1. α-cristobalite SiO2(101) with 4.9 single silanols per nm², reaction O-Sn(tBu)(NMe2)2* + H2O → O-Sn(tBu)(NMe2)(OH)* + HNMe2 (co-reactant's ligand exchange; following O-H* + Sn(tBu)(NMe2)3 → O-Sn(tBu)(NMe2)2* + HNMe2; the grafted Sn is bonded to one O of the surface), 1.63 nm² cell: r2SCAN+rVV10 position of the slab's highest filled level on the vacuum scale following the reaction and release of any volatile product -5.73 eV, lowest unoccupied eigenvalue of the final-state slab (E_vac = 0, any gas-phase product removed) -2.00 eV, μ_after − μ_before for the surface in this step (per cell, outward component, without any gaseous product) -0.11 e Å